First-principles data

PBE0-D3(BJ)//ωB97X-D3(BJ) run on gas-phase dissociative ionization e⁻ + WO2(NMe2) → WO(NMe2)⁺ + O + 2 e⁻ (remark: not checked against measurements; a ground state's spin is unsure) finished: thermochemical threshold at 0 K = 14.59 eV
ωB97X-D3(BJ) run on gaseous BCl(OH)⁻, singlet, in loosely held pieces, anion of: chloro(hydroxo)boron finished: B Hirshfeld charge = -0.21 e, Cl Hirshfeld charge = -0.59 e
transition-state theory on rev-vdW-DF2//r2SCAN+rVV10 run on clean (0001) surface of cobalt, WCl5 adsorbed, 0.84 nm² supercell, gas pressure 10 Pa (remark: this method missed its lab check on desorption; its electronic state is in doubt) finished: log10(θ) at adsorption-desorption equilibrium for the intact molecule, 250 °C, reactions ignored = 0.0
PBE0-D3(BJ)//ωB97X-D3(BJ) run on the gas-phase dissociative ionization e⁻ + SnMe3(NHMe) → SnMe2(NHMe)⁺ + CH3 + 2 e⁻ (remark: not checked against measurements) finished: thermochemical threshold at 0 K = 8.78 eV
ωB97M-V/SMD//B3LYP-D4 run on second transition state in the aqueous cleavage of the Ge-N bond of Ge(OH)3-NHGeH3 (a cluster model of germanium oxynitride) by HF, 3 further explicit waters, etchant at 1 mol/L, associative path; at this point: Ge-N breaks finished: Ge-N WBO (bond to leaving group) = 0.07, partial charge on the central Ge from IAO population analysis = 1.81 e, IAO charge q(N) of the leaving atom = -0.95 e
PBEsol on r2SCAN+rVV10 geometries run on perovskite LaLuO3, (001) film at -1% biaxial strain, space group P21/m, pseudocubic axes a ≤ b (remark: this method missed its lab check) finished: ε_∞,aa = 4.72, high-frequency dielectric constant along b = 4.52, high-frequency dielectric constant along c = 4.74
PBE0-D3(BJ)//ωB97X-D3(BJ) run on the gas-phase dissociation W(CO)2(NH3) → W(CO)2 + NH3 (remark: not checked against measurements) finished: BDE(0 K) = 1.49 eV
harmonic transition-state theory on RPBE//rev-vdW-DF2 run on surface reaction Mo(NH2)(ads) → Mo(NH)(ads) + H(ads) on the Mo/N-terminated (001) plane of β-Mo2N finished: log10 of the forward rate constant in s⁻¹ at 200 °C = 1.7, log10 of the forward rate constant in s⁻¹ at 300 °C = 3.8, log10 of the forward rate constant in s⁻¹ at 400 °C = 5.2
rev-vdW-DF2//r2SCAN+rVV10 run on amorphous SiO2 with 4.1 F per nm², ligand transfer F* + Hhfac → hfac* + HF, which hands hfac to a top Si atom (originally bonded to 3 O and 1 F), 1.45 nm² cell (remark: r2SCAN+rVV10 missed its lab check on barriers; a lower path may exist; one patch of a glass that a learned potential made) finished: activation energy from the adsorbed state = 1.48 eV, apparent activation barrier relative to the separated reactants = 0.94 eV, reverse barrier height referenced to the adsorbed products = 0.36 eV, effective activation energy E_a,eff (largest uphill climb from any state to a later one, desorption included) = 1.48 eV
ωB97X-D3(BJ) run on gaseous Ru(chd)(CO)⁻, doublet, anion of: carbonyl(1,3-cyclohexadiene)ruthenium finished: Ru Hirshfeld charge = 0.11 e, Hirshfeld charge on the 1,3-cyclohexadiene ligand = -0.69 e, Hirshfeld (stockholder) charge of bound CO = -0.41 e, net Hirshfeld spin population at the Ru site = 0.74, Hirshfeld spin population on the 1,3-cyclohexadiene ligand = 0.11, Hirshfeld ρ_s(CO ligand) = 0.15
vdW-DF2 run on SiHCl3 on W(110) bearing a (2×1) half layer of O at threefold sites, molecular adsorbate, areal density 0.88 nm⁻² (remark: not checked against measurements; at best metastable, as a reacted form is lower in r2SCAN+rVV10) finished: adsorption energy, defined as E(adsorbate/surface) − E(surface) − E(free adsorbate) = -0.40 eV
DFT (PBEsol) run on rhombohedral ZnInGaO4 (R3m), ordered approximation, O position with 3 Ga + 1 Zn in the first coordination shell finished: separation between the oxygen atom and each of its 3 nearest gallium atoms = 1.91 Å, O–Ga bond-stretching force constant (3 nearest Ga neighbours) = 6.9 eV/Å², nearest-neighbor O–Zn distance = 2.52 Å, O–Zn stretching force constant for the nearest Zn atom = -0.7 eV/Å²
TASK on r2SCAN geometries run on hexagonal CdS (P6_3mc), IDB*-type inversion domain boundary on the (10-10) plane, ε_zz = −3% (z ∥ plane normal), enthalpy at the corresponding fixed σ_zz, repeat distance 28 Å (remark: not checked against measurements; a shift away from the gap comes only from the repetition) finished: theoretical bandgap narrowing = -0.024 eV, ΔE_v relative to the perfect crystal = 0.004 eV, conduction band offset relative to the perfect crystal (positive upward) = 0.027 eV
transition-state theory on r2SCAN+rVV10 run on a-Al2O3 (7.2 OH/nm²), reaction O-H* + Mo(MeCp)(CO)2(NO) → O-Mo(CO)2(NO)* + MeCpH (Mo(MeCp)(CO)2(NO) = dicarbonyl(methylcyclopentadienyl)(nitrosyl)molybdenum) at a full inhibitor layer of aniline (bound by aniline + OH* → C6H6N* + H2O; 4.5 per nm²), 1.11 nm² supercell, gas pressure 10 Pa (remark: not checked against measurements; from a constrained structure, not a true saddle; one patch of a glass that a learned potential made; the slab has a lower form; with estimated vibrations) finished: lg(A/s⁻¹) for the forward reaction of the adsorbed reactant, T = 250 °C = 11.7, common logarithm of the forward reaction rate coefficient (per second, from the adsorbed state) at 250 °C = -60.2
DFT (PBEsol) run on C54 TiSi2, B on the Si site (B_Si) (remark: not checked against measurements) finished: lowest eigenvalue of the elastic dipole tensor (positive for lattice expansion) = -7.5 eV, median of the three elastic dipole tensor eigenvalues (positive when the crystal tends to expand) = -5.0 eV, largest principal value of the elastic dipole tensor (positive for lattice expansion) = -4.6 eV
ωB97M-V//ωB97X-D3(BJ) run on fragmentation pathway [IrFCl3]⁺ → IrCl3 + [F]⁺ (gas phase) (remark: not checked against measurements) finished: energy of dissociation at 0 K = 10.45 eV
LAK on r2SCAN geometries run on a-InGaZnO (In:Ga:Zn = 1:3:2), Ga atom (bonded to 4 O; 3.67 Å from the defect) at interstitial H (charge -1; as a hydroxyl; nearest metals Ga at 2.4 Å, Zn at 2.5 Å, In at 3.1 Å, Ga at 3.4 Å and Zn at 3.7 Å) (remark: such values missed their lab check; a learned potential made the glass; it may ionize in a larger cell; metals trap two of the electrons, and in HSE06 such forms are almost never as stable as charge +1) finished: ⁷¹Ga QCC (C_Q) = -10.2 MHz
PW6B95-D3(BJ)//ωB97X-D3(BJ) run on homogeneous gas reaction SiF4 + SiCl2 → SiCl2FSiF3 (bond insertion) finished: ΔH_r(T = 298 K) = -109.9 kJ/mol
PW6B95-D3(BJ)//ωB97X-D3(BJ) run on reactant complex of the gas-phase abstraction Al(CH3CH(CH3)O)(CH3)2 + CH3 → Al(CH3CH(CH2)O)(CH3)2 + CH4, spin multiplicity 2 (remark: not checked against measurements) finished: 298 K enthalpy referenced to the isolated reactants = -28.0 kJ/mol
PBEsol on r2SCAN geometries run on Pt (Fm-3m), Li on Pt's site at the top of the slip by 1/6[11-2] on (111) (remark: not checked against measurements) finished: segregation energy at the site closest to the fault plane (negative = bound) = 0.046 eV, minimum segregation energy among sites near the fault, negative if attractive = -0.046 eV
transition-state theory on rev-vdW-DF2//r2SCAN+rVV10 run on clean (0001) surface of ruthenium, reaction [C2F3O2]* + Hf(NMe2)4 → NMe2* + [C2F3O2]Hf(NMe2)3* (Hf(NMe2)4 = tetrakis(dimethylamido)hafnium) at a full inhibitor layer of CF3COOH (bound by CF3COOH → C2O2F3* + ½ H2; 6.3 per nm²), 1.57 nm² supercell, gas pressure 10 Pa (remark: not checked against measurements; from a constrained structure, not a true saddle; its electronic state is in doubt; the adsorbed precursor is ionized, so this holds only at about one per cell; with estimated vibrations) finished: common logarithm of the forward reaction rate coefficient (per second, from the adsorbed state) at 250 °C = -53.1
HSE06 (relaxed in HSE06) run on an O vacancy holding two H in amorphous Ga-Zn oxide (Ga:Zn = 2:1) (remark: a learned potential made the glass; not checked against measurements; the RPA puts such levels lower in energy) finished: site-to-site standard deviation of the +2/0 thermodynamic transition level = 0.23 eV, σ of ε(+2/0) over sites, after any downhill hop at each charge = 0.32 eV
r2SCAN + Kubo-Greenwood on PBEsol geometries run on trigonal Pd2Al3 (P-3m1), randomly distributed Al vacancies, Al-site fraction 10%, overall site fraction 6.0/100, no phonons, direction-averaged (remark: not checked against measurements) finished: residual electrical resistivity = 57.1 μΩ-cm, residual electrical resistivity normalized by defect concentration = 9.5 μΩ cm per % of sites
HSE06 on r2SCAN+rVV10 geometries run on polar Pca2₁ phase of HfO2 with 3.12 cat.% Ca and compensating vacancies on 1.56% of O sites, epitaxially strained to the (111) plane of the polar phase at -3% biaxial strain, in its own lowest-energy orientation, single Hf31CaO63 SQS (remark: not checked against measurements) finished: theoretical energy band gap (counting any defect levels) = 5.28 eV